PBEsol ΔSCF on r²SCAN+rVV10 geometries gives a Hf atom (in C6H18HfN3O3; bonded to 3 N and O, and to 2 O of the surface) of the adsorbed product of the step O-Hf(NMe2)3* + O3 → O-Hf(NMe2)2(NMeCH2-OOOH)* (earlier: Hf(NMe2)4 binds at O-H and loses NMe2 as HNMe2) on hydroxylated (-111) surface of monoclinic HfO2 with 2.3 terminal and 2.3 bridging OH groups per nm² (adsorbed at an areal density of 0.76/nm²) (remark: not checked against measurements; the product may have lower forms; less sure for a transition metal in a compound) a Hf 4f7/2 core-level binding energy shift relative to hafnium bonded to 4 nitrogen atoms in gas-phase tetrakis(dimethylamido)hafnium of 0.38 eV.